compound; system; theory; remark; adsorbate-induced vacuum level shift relative to the adsorbate-free surface [eV]
β-Si3N4(0001) termination carrying 6.0 NH2 + 6.0 NH per nm²; adsorbed product of the step Fe(CO)5 → Fe(CO)4* + CO, θ = 0.67 nm⁻²; r2SCAN on r2SCAN+rVV10 geometries; the product may have lower forms; 1.11